compound & case & functional & remark & result \\
\hline
aqueous cleavage of the Si-O bond of Si(OPO(OH)2)(OSiH3)2-OSiH3 (a cluster model of SiO2) by acid hydrolysis with H3O⁺ & plus 3 explicit H2O, etchant conc. 1 M, proceeding associatively & ωB97M-V/SMD//B3LYP-D4 & this method missed its lab check; probably too high, as the hydronium must stay beside the bond & gas-phase electronic term ΔE‡_gas of the Gibbs energy of activation at 25 °C -64.6 kJ/mol; continuum solvation term of the activation Gibbs energy ΔG‡ at 25 °C 58.9 kJ/mol; ZPE part of the Gibbs barrier (25 °C) 7.0 kJ/mol; thermal enthalpy part of the Gibbs energy barrier at 25 °C -7.6 kJ/mol; entropy term (-TΔS) of the free energy barrier at 25 °C 73.9 kJ/mol \\
zinc blende GaN with Zn on 4.17% of the cation sites and O on 4.17% of the anion sites & stress-free, one quasi-random Ga46Zn2N46O2 cell & r2SCAN meta-GGA & not checked against measurements & total energy difference with respect to the wurtzite phase 13.6 meV per formula unit \\